Computed values

formula & space group & system & functional & remark & result \\
\hline
C2As2F12N2Te4 & P21/c & at 4 GPa & DSH & - & theoretical smallest valence-to-conduction band gap at the same k-point 2.711 eV \\
Al$_3$Cu$_2$PtCo$_2$ & Pmm2, No. 25 & - & GGA-PBEsol & - & formation energy from the elements -0.4 eV/atom \\
fcc Ar & Fm$\bar{3}$m, No. 225 & - & r2SCAN+D3(BJ)-ATM & - & average volume per atom 37 Å³ per atom \\
TiW$_2$S$_6$ & P$\bar{6}$m2, No. 187 & - & r2SCAN meta-GGA & - & mean density of states in a window of roughly ±0.2 eV centred on E$_F$ 0.177 states/eV per atom \\
CrMn$_2$ZnO$_6$ & R3, No. 146 & (0001) biaxial strain, ε = -0.75% & r2SCAN meta-GGA & doubtful: the cell's symmetry or starting geometry may have kept it from a lower structure & mean density of states in a window of roughly ±0.2 eV centred on E$_F$ 0.209 states/eV per atom; degree of spin polarisation around E$_F$ 100 % \\
VTaSi$_6$C$_8$ & Pm, No. 6 & - & r2SCAN meta-GGA & - & theoretical energy band gap 0.0 eV \\
W$_2$Sc$_2$BC$_2$ & P1, No. 1 & - & r2SCAN meta-GGA & - & mean density of states in a window of roughly ±0.4 eV centred on E$_F$ 0.399 states/eV per atom \\
Au$_3$NiCa$_4$ & Pmm2, No. 25 & - & r2SCAN meta-GGA & - & mean density of states in a window of roughly ±0.2 eV centred on E$_F$ 0.445 states/eV per atom \\